Compound  Symmetry  Theory  Result
Sc3Ag2  I4/mmm  r2SCAN meta-GGA  interband ε2 (3 eV) 7.6; interband ε2 (5 eV) 5.5
RbNa2Ge17  Fd-3m  r2SCAN meta-GGA  interband ε2 (3 eV) 16; interband ε2 (5 eV) 14
SrNiZn  P-6m2  r2SCAN meta-GGA  interband ε2 (3 eV) 7.8; interband ε2 (5 eV) 2.2
Ca5Mg4Ga  P4/mmm  r2SCAN meta-GGA  interband ε2 (0.5 eV) 46; interband ε2 (0.75 eV) 14; interband ε2 (1 eV) 7.9; interband ε2 (1.25 eV) 9.7; interband ε2 (1.5 eV) 13; interband ε2 (2 eV) 9.0
La3Rh4Ga4  C2/m  r2SCAN meta-GGA  interband ε2 (0.5 eV) 71; interband ε2 (0.75 eV) 51; interband ε2 (1 eV) 42; interband ε2 (1.25 eV) 31; interband ε2 (1.5 eV) 23; interband ε2 (2 eV) 19
Ba3Ag2Zn2P4  P-3m1  r²SCAN+rVV10  interband ε2 (3 eV) 11; interband ε2 (5 eV) 10
Ba3Mg9Ag2  Immm  r2SCAN meta-GGA  interband ε2 (3 eV) 5.7; interband ε2 (5 eV) 2.3
Ti4SnSiC2  P-6m2  r2SCAN meta-GGA  interband ε2 (0.5 eV) 41; interband ε2 (0.75 eV) 28; interband ε2 (1 eV) 28; interband ε2 (1.25 eV) 21; interband ε2 (1.5 eV) 19; interband ε2 (2 eV) 17
BaIr2GaP  I4mm  r2SCAN meta-GGA  interband ε2 (3 eV) 12; interband ε2 (5 eV) 7.4
PtSiBi  C2/m  r2SCAN meta-GGA  interband ε2 (0.5 eV) 39; interband ε2 (0.75 eV) 29; interband ε2 (1 eV) 29; interband ε2 (1.25 eV) 27; interband ε2 (1.5 eV) 27; interband ε2 (2 eV) 24
Y3MgRh2  Ibam  r2SCAN meta-GGA  interband ε2 (3 eV) 11; interband ε2 (5 eV) 5.8
YSc5Al4  P4/mmm  r2SCAN meta-GGA  interband ε2 (0.5 eV) 53; interband ε2 (0.75 eV) 41; interband ε2 (1 eV) 31; interband ε2 (1.25 eV) 27; interband ε2 (1.5 eV) 30; interband ε2 (2 eV) 23
SrMgPt2Ga4  Amm2  r2SCAN meta-GGA  interband ε2 (3 eV) 11; interband ε2 (5 eV) 6.4
ZnAlSn  P4/nmm  r2SCAN meta-GGA  interband ε2 (3 eV) 8.4; interband ε2 (5 eV) 1.8
Ti2In5  P4/mbm  r2SCAN meta-GGA  interband ε2 (0.5 eV) 41; interband ε2 (0.75 eV) 39; interband ε2 (1 eV) 43; interband ε2 (1.25 eV) 36; interband ε2 (1.5 eV) 29; interband ε2 (2 eV) 24
LaTiIr  P4/nmm  r2SCAN meta-GGA  interband ε2 (3 eV) 17; interband ε2 (5 eV) 9.8